formula & space group & theory & result \\
\hline
Cu1 Pd1 Ti2 & P4/mmm & r2SCAN & C$_{11}$ 173 GPa; C$_{12}$ 122 GPa; C$_{13}$ 131 GPa; C$_{33}$ 215 GPa; C$_{44}$ 84.5 GPa; C$_{66}$ 75.5 GPa \\
Ba6 In2 Rh1 & P2$_1$/c & r2SCAN & C$_{11}$ 22.0 GPa; C$_{12}$ 11.4 GPa; C$_{13}$ 11.9 GPa; C$_{22}$ 16.4 GPa; C$_{23}$ 10.5 GPa; C$_{33}$ 25.0 GPa \\
Ba11Os4O24 & I41/a & r2SCAN & C$_{16}$ 1.7 GPa \\
Bi2 N1 P1 Sr6 & P2$_1$/c & r2SCAN+rVV10 & C$_{11}$ 65.7 GPa; C$_{12}$ 29.8 GPa; C$_{13}$ 27.1 GPa; C$_{22}$ 64.3 GPa; C$_{23}$ 21.0 GPa; C$_{33}$ 80.1 GPa \\
N1 Nb2 & Pnnm & r2SCAN & C$_{44}$ 137 GPa; C$_{55}$ 126 GPa; C$_{66}$ 151 GPa \\
La2 N1 Ni1 Pt1 & P2$_1$/m & r2SCAN & C$_{11}$ 126 GPa; C$_{12}$ 84.9 GPa; C$_{13}$ 89.4 GPa; C$_{22}$ 140 GPa; C$_{23}$ 78.8 GPa; C$_{33}$ 126 GPa \\
Hf1 Y5 Zn6 & Immm & r2SCAN & C$_{11}$ 137 GPa; C$_{12}$ 55.6 GPa; C$_{13}$ 27.9 GPa; C$_{22}$ 112 GPa; C$_{23}$ 49.7 GPa; C$_{33}$ 138 GPa \\
RhPdCuGa & F-43m & r2SCAN & C$_{11}$ 262 GPa; C$_{12}$ 164 GPa; C$_{44}$ 101 GPa \\
Bi3 La1 O16 V4 & C222 & r2SCAN & C$_{11}$ 285 GPa; C$_{12}$ 86.4 GPa; C$_{13}$ 86.8 GPa; C$_{22}$ 131 GPa; C$_{23}$ 114 GPa; C$_{33}$ 132 GPa \\
Bi2 F4 O1 & C2/c & r2SCAN & C$_{46}$ 3.3 GPa \\
Pb3 Y5 & P6$_3$/mcm & r2SCAN & C$_{11}$ 136 GPa; C$_{12}$ 42.8 GPa; C$_{13}$ 27.4 GPa; C$_{33}$ 103 GPa; C$_{44}$ 40.9 GPa \\
Ni6 P2 Sr1 & Cmmm & r2SCAN & C$_{11}$ 161 GPa; C$_{12}$ 90.7 GPa; C$_{13}$ 89.3 GPa; C$_{22}$ 92.6 GPa; C$_{23}$ 95.3 GPa; C$_{33}$ 121 GPa \\
α-ThC$_2$ & - & r2SCAN & C$_{44}$ 77.1 GPa; C$_{55}$ 65.2 GPa; C$_{66}$ 68.0 GPa; C$_{15}$ -47.4 GPa; C$_{25}$ 25.3 GPa; C$_{35}$ -13.5 GPa \\
Ca1 Cu4 Ga2 Zn1 & R$\bar{3}$m & r2SCAN & C$_{11}$ 164 GPa; C$_{12}$ 80.8 GPa; C$_{13}$ 51.0 GPa; C$_{33}$ 86.5 GPa; C$_{44}$ 26.2 GPa; C$_{14}$ -20.9 GPa \\
Ba1 In1 La1 O4 & P2$_1$/c & r2SCAN & C$_{46}$ -0.8 GPa \\
C$_{12}$H$_8$Cl$_2$FeN$_4$ & P2$_1$/c & r2SCAN+rVV10 & C$_{44}$ 8.8 GPa; C$_{55}$ 0.9 GPa; C$_{66}$ 3.3 GPa; C$_{15}$ 0.7 GPa; C$_{25}$ -0.1 GPa; C$_{35}$ 2.7 GPa \\